Simulation summary

compound	symmetry	case	method	remark	isotropic ¹⁷⁷Hf hyperfine coupling a [MHz]	axial ¹⁷⁷Hf hyperfine coupling b (A∥ = a + 2b) [MHz]
monoclinic HfO2	P21/c	interstitial Mo, charge -3, spin 1/2, about C1 symmetry, nucleus: Hf with 7 O at 2.04 to 2.25 Å, 4.4 Å from the atom with the most spin	DD-PBE0 on HSE06 geometries	hardly checked against measurements for such a metal; this charge is never the stable one; the orbital term is left out, and may be large; the isotropic part lacks core polarization	12.1	0.67